VInO<sub>4</sub>-III (011) was studied in DFT-r2SCAN, where its adsorption energy of whole H2 in r2SCAN equals -0.18 eV.

cristobalite-type BPO<sub>4</sub> (space group I-4) was studied in G0W0 with the Bethe-Salpeter equation (from r2SCAN), where its energy of the lowest direct exciton by G0W0 and the Bethe-Salpeter equation equals 10.22 eV and its theoretical binding energy of the exciton that the optical gap counts equals 1.30 eV.